First-principles data

Formula  Space group  System  Method  Remark  Result  experiment
Ni8CN  Fm-3m  keeping the Fe8CN lattice  DFT-PBE  -  nearest-neighbor distance averaged over all atoms 2.044 Å; mean distance between the Ni site and its first-shell neighbors 2.412 Å  -
TaNbP2  R-3m  -  DFT-PBE  -  volume per atom 16.3 Å³ per atom  -
EuNi2GeSb  P4/nmm  -  PBE+U  -  total magnetic moment per atom 1.43 Bohr magnetons per atom  -
PbCdS2  P-6m2  -  rev-vdW-DF2  -  volume per atom 31.5 Å³ per atom  -
Sn5GeSi4  Imm2  (001)-plane biaxial strain: -1%  HSE06@PBE  -  calculated electronic band gap 0.84 eV  -
A15 V3As  Pm-3n  +1.5% biaxial (110) strain at constant perpendicular cell length  DFT-PBE  -  calculated electronic band gap 0.00 eV  unstrained V3As (A15, Pm-3n): band gap 0 eV (a metal, no gap)
InGaSSe  -  atomically thin sheet, -1.5% equibiaxial in-plane strain  DFT-PBEsol  -  lowest zone-center optical phonon frequency (negative if imaginary) 51.34 cm^-1  -
Sc2GaIn3N6  Cm  -  DFT-PBEsol  doubtful  m_h* (harmonic average over directions) 0.504 m_e  -